Computed values

Q: What does PET-MAD-S 1.6 (machine-learned potential) give for the (010) facet of MgCd$_2$Te$_3$ (Cc) (6.9 Å slab)?
A: The surface energy γ is 0.37 J m-2.